Simulation summary

AgAuSe (P21) / r2SCAN+rVV10 / stiffness coefficient c44 36.3 GPa / stiffness coefficient c55 9.3 GPa / stiffness coefficient c66 9.5 GPa / stiffness coefficient c15 2.4 GPa / stiffness coefficient c25 7.2 GPa / stiffness coefficient c35 -2.4 GPa
cubic BaGa3Ir (Pm-3m) / DFT (r2SCAN) / stiffness coefficient c11 205 GPa / stiffness coefficient c12 25.7 GPa / stiffness coefficient c44 26.7 GPa
triclinic O8TeTi3 (P1) / DFT (r2SCAN) / stiffness coefficient c11 32.7 GPa / stiffness coefficient c12 7.9 GPa / stiffness coefficient c13 0.6 GPa / stiffness coefficient c22 20.7 GPa / stiffness coefficient c23 -1.8 GPa / stiffness coefficient c33 19.1 GPa
tetragonal Ga4NiTi5 (P4/mmm) / DFT (r2SCAN) / stiffness coefficient c11 217 GPa / stiffness coefficient c12 77.2 GPa / stiffness coefficient c13 101 GPa / stiffness coefficient c33 186 GPa / stiffness coefficient c44 106 GPa / stiffness coefficient c66 59.2 GPa